DFT results

crystal	symmetry	method	theoretical band gap [eV]
Al2GaP3	P3m1, #156	r2SCAN	1.91